First-principles data

NaUO2(BO3) (Pbcm); DFT-r2SCAN; hole mass (along c) 0.47 m_e; hole mass (along b) 3.5 m_e
TlHSeO₄ (P2₁/m, #11); DFT-r2SCAN; hole mass (along a) 1.4 m_e; hole mass (along b) 1.5 m_e; hole mass (normal to the ab plane) 21 m_e
CaScPuO6 (P-31c); DFT-r2SCAN; hole mass (in the ab plane) 6.3 m_e; hole mass (along c) 2.2 m_e
Ba₂LaGaTe₅ (Cmc2₁, #36); r2SCAN+rVV10; hole mass (along b) 0.28 m_e; hole mass (along a) 1.7 m_e; hole mass (along c) 2.2 m_e
InTa₂F₁₁ (Ibam, #72); DFT-r2SCAN; hole mass (along c) 2.0 m_e; hole mass (along b) 4.5 m_e; hole mass (along a) 7.9 m_e
Al₂VO₅ (Cmcm, #63); r2SCAN+U; hole mass (along c) 3.1 m_e; hole mass (along b) 3.9 m_e; hole mass (along a) 4.3 m_e
Ag2GaAlS4 (I-4); DFT-r2SCAN; hole mass (in the ab plane) 1.7 m_e; hole mass (along c) 1.5 m_e
LaAcPa₂O₈ (I4̄m2, #119); DFT-r2SCAN; hole mass (in the ab plane) 0.99 m_e; hole mass (along c) 6.9 m_e